Computed values

Task: estimate the B3LYP-D4/C-PCM result for the first intermediate along the pathway for aqueous Zr–O cleavage by HF in ZrO2 modeled as the Zr(OH)F2-OZr(OH)3 cluster (3 further explicit waters, etchant at 1 mol/L, a path on which the metal first binds the new group; at this point: with the bond whole and a new group other than water on the metal).
Answer: Zr–O(leaving group) distance 1.991 angstrom

Q: What does B3LYP-D4/C-PCM give for the first intermediate in the aqueous cleavage of the Zr-O bond of Zr(OH)3-OZr(OH)3 (a cluster model of ZrO2) by oxalic acid (3 further explicit waters, etchant at 1 mol/L, a path on which the metal first binds the new group; at this point: with the bond whole and a new group other than water on the metal)?
A: The Zr–O(leaving group) distance is 2.138 angstrom.

Task: estimate the B3LYP-D4/C-PCM result for the first intermediate in the aqueous cleavage of the Zr-O bond of Zr(OH)3-OZr(OH)3 (a cluster model of ZrO2) by HF2⁻ (2 further explicit waters, etchant at 1 mol/L, a path on which the metal first binds the new group; at this point: with the bond whole and a new group other than water on the metal).
Answer: Zr–O(leaving group) distance 1.983 angstrom, new Zr–F bond length 2.034 angstrom and angle between the newly formed bond and the leaving-group bond 99 degrees

Task: estimate the B3LYP-D4/C-PCM result for the first intermediate in the aqueous cleavage of the Zr-O bond of Zr(OSiH3)2(OH)-OSiH3 (a cluster model of a silicate of Zr) by H3PO4 (3 further explicit waters, etchant at 1 mol/L, a path on which the metal first binds the new group; at this point: with the bond whole and a new group other than water on the metal).
Answer: Zr–O(leaving group) distance 2.062 angstrom